Within LAK on r2SCAN geometries, an In atom (bonded to 6 O at 2.07 to 2.42 Å) in am-InGaZnO4 (sample 1, generated by quenching, no defect introduced) (remark: such values missed their lab check, which had only other elements; a learned potential made the glass) is found to have a ¹¹⁵In C_Q of 118 MHz.